InGaZnO₄ (amorphous, bare surface), surface Zn atom (bonded to 4 O; 1.6 Å below the adsorbate-free surface's top heavy atom) beside the adsorbed product of the step Ta(NMe2)5 → Ta(NMe2)4* + NMe2*, coverage 0.86 per nm² by r²SCAN on r²SCAN+rVV10 geometries (remark: one small patch, and a learned potential made the glass; the product may have lower forms) -> Bader charge of Zn (ground state) 1.32 e, Bader charge of Zn (with the core hole, counting its charge) 1.91 e
gaseous WHF4⁻, triplet, anion of: tetrafluorohydridotungsten by ωB97X-D3(BJ) -> zero-point energy 0.355 eV, lowest harmonic wavenumber 127 cm-1, highest harmonic wavenumber 2047 cm-1
Si(100)-(2×1), with one Cl on each dimer atom, SiCl4 adsorbed, 1.18 nm² cell by r²SCAN+rVV10 -> shortest distance from the molecule's Cl to the surface's Cl 3.57 Å
IrCl(CO)₃ dissociation into IrCl(CO)₂ and CO on the Si-terminated (011) surface of IrSi (lattice axes b < a < c) by rev-vdW-DF2 (remark: this method missed its lab check; it probably has a faster way to split) -> activation barrier from the adsorbed reactant 0.05 eV, energy of the transition state relative to the gas-phase reactant -2.91 eV